Simulation summary

Formula; Symmetry; System; Method; Remark; Result
H2CdO2; P-3m1, No. 164; 2D sheet, 3-layer slab; rev-vdW-DF2; -; ionization energy 4.49 eV
GaAlSb2; R3m; -; PBE; -; "lattice constant a 4.425 Å; lattice constant c 21.39 Å; density 4.671 g/cm³; mean distance to the nearest neighbour 2.692 Å; mean distance from Sb to its 4 nearest neighbours 2.698 Å"
chromium tungsten molybdenum oxide (CrWMo2O12); P4, No. 75; -; B3LYP; doubtful: the step to a band edge, which was taken from another method's bands, may not hold here; computed band gap 0.18 eV
SiGeN2O; P21, No. 4; (100) facet, 9.7 Å thick; SevenNet-0+D3(BJ) (machine-learned potential); -; surface energy 1.83 J/m2